Computed values

Calculations on ZrNbTa2Ge2 (P4mm) with PET-OMat-S (machine-learned potential) yield a formation energy per atom of -0.5 eV/atom.

Calculations on VCu3 (Fm-3m) with DFT (r2SCAN) yield an electronic density of states near the Fermi level (within about 0.2 eV) of 0.535 states/eV per atom and an average band velocity magnitude at EF of 2.946 10⁵ m/s.

With PBEsol+SOC, we obtain for ZrMoNi2Si4 (P4mm) an electronic density of states near the Fermi level (within about 0.2 eV) of 0.726 states/eV per atom.

With DFT (r2SCAN), we obtain for ScWNi (Imma) an electronic density of states near the Fermi level (within about 0.2 eV) of 0.905 states/eV per atom, a spin polarization around the Fermi energy of 17.39 % and a largest single-site spin moment (m_max) of 0.399 μ_B.

With PET-OMAD-S (machine-learned potential), we obtain for BeZn3Te3S (R3m) a B0 of 56 GPa.

Calculations on CeIrAl4Ga2 (P4/mmm) (at 3 GPa) with DFT (r2SCAN) yield an electronic density of states near the Fermi level (within about 0.2 eV) of 0.664 states/eV per atom.

Calculations on MnCoAl2 (P4/mmm) with DFT (r2SCAN) (remark: doubtful) yield a μ_orb of the most magnetic element of 0.011 μ_B.

With SevenNet-l3i5 (machine-learned potential), we obtain for Ca2ZnSn2 (C2/m) a minimum optical phonon frequency ω_min at the Γ point (imaginary modes negative) of 40.16 cm^-1.